Calculated properties

When the (01-12) surface of MoBi15Lu16O48 (space group R3) is calculated with DFT (r2SCAN), the surface energy γ is 0.78 J m⁻².